Computed values

| Formula | Space group | Case | Method | Remark | Result |
|---|---|---|---|---|---|
| CuCNTe | R3m, No. 160 | - | PBEsol | - | electron effective mass 0.67 m0 |
| Ga₂Sc₆O | Fm3̄m, No. 225 | using the Sc₆Al₂O cell parameters | r²SCAN | - | density of states within about 0.2 eV of the Fermi energy 1.063 states/eV per atom |
| Ti₂HfTe₆ | P3̄1m, No. 162 | (0001) in-plane biaxial strain of -2% | r2SCAN+rVV10 | - | average volume per atom 27.8 Å^3/atom |
| Zn2AlPN4 | I-4 | - | PET-OMAD-S (machine-learned potential) | without LO-TO splitting | highest Γ-point phonon frequency 871 1/cm |